Calculated properties

calcium gold antimonide Ca<sub>6</sub>AuSb<sub>2</sub> (#189) by r²SCAN+rVV10 → V/N 30.0 Å³/atom
neodymium osmium antimonide NdOs<sub>4</sub>Sb<sub>12</sub> (#204), 189Os Mössbauer spectroscopy by r2SCAN → Os IS (vs. 189Ir source) 0.75 mm/s
MgAl<sub>2</sub>(PO<sub>4</sub>)<sub>2</sub>(OH)<sub>2</sub>·8H<sub>2</sub>O (#2) by r2SCAN → elastic modulus c<sub>11</sub> 149 GPa, elastic modulus c<sub>12</sub> 39.6 GPa, elastic modulus c<sub>13</sub> 37.5 GPa, elastic modulus c<sub>22</sub> 133 GPa, elastic modulus c<sub>23</sub> 22.0 GPa, elastic modulus c<sub>33</sub> 109 GPa
intermetallic Y<sub>5</sub>AgSn<sub>3</sub> (#193) by r2SCAN → mean Bader atomic volume of yttrium 18.1 Å³, mean Bader atomic volume of silver 27.0 Å³, mean Bader atomic volume of tin 41.5 Å³